Computed values

| formula | space group | case | functional | remark | result |
|---|---|---|---|---|---|
| Sn$_{3}$S$_{2}$Te | P$\bar{3}$m1 | - | DFT-HSE06 | - | calculated band gap 0.00 eV |
| Cd$_{3}$ZnHgSe$_{4}$Te | Cm | - | DFT-PBEsol | - | cell volume per atom 28.1 Å3/atom |
| CdAs$_{2}$ | I4$_{1}$22 | - | BLYP+D3(BJ)-ATM | without LO-TO splitting | maximum zone-center phonon frequency (no LO-TO splitting) 245 cm^-1 |
| Sr$_{6}$SSe$_{3}$Te$_{2}$ | C2/m | - | r2SCAN+rVV10 | doubtful: it includes the strain energy of another functional's geometry | enthalpy of formation -2.27 eV per atom |
| TaNSe | R$\bar{3}$m | - | vdW-DF-cx | doubtful: the gap is so narrow that the bands may be crossed or inverted | calculated minimum direct band gap 0.200 eV |
| TiRuAl$_{2}$ | F$\bar{4}$3m | at a pressure of 4 GPa | B1WC | - | cell volume per atom 13.7 Å3/atom |
| MgIn$_{2}$ | C2/c | - | DFT-PBEsol | - | enthalpy of formation -0.07 eV per atom |
| TiC | P$\bar{6}$m2 | - | LDA (VWN) | - | density of states within about 0.2 eV of the Fermi energy 0.219 states/eV per atom; average Fermi velocity 2.591 10⁵ m/s |
| SbOF | P2$_{1}$ | - | DFT (LDA) | - | calculated minimum direct band gap 2.894 eV |
| SbAlNP | P222$_{1}$ | - | DFT-PBEsol | - | enthalpy of formation -0.12 eV per atom |
| Ni$_{3}$As$_{2}$O$_{8}$ | P$\bar{1}$ | - | DFT-PBEsol | - | calculated band gap 0.24 eV |
| La4Pd3PtBi4 | P-43m | - | DFT-HSE06 | - | cell volume per atom 27.5 Å3/atom |
| SrGaAlS$_{4}$ | P4/nbm | - | DFT-PBEsol | - | CBM effective mass 0.37 m0 |
| MgAg$_{2}$Al$_{2}$ | C2/m | - | PET-MAD-S 1.6 (machine-learned potential) | - | minimum optical phonon frequency ω$_{min}$ at the Γ point (imaginary modes negative) 76.09 cm^-1 |
| BaAl$_{2}$S$_{2}$Se$_{2}$ | Cccm | - | HSE12s | - | calculated band gap 4.31 eV |
| AlBAsSb | R3m | at a pressure of 4 GPa | DFT-r2SCAN | - | ρ 5.311 g/cc; mean nearest-neighbor separation 2.211 angstrom; shortest Sb nearest-neighbour distance 2.324 angstrom; maximum distance from Sb to its first-shell neighbors 3.137 angstrom; volume strain ε$_{V}$ -13.82 % |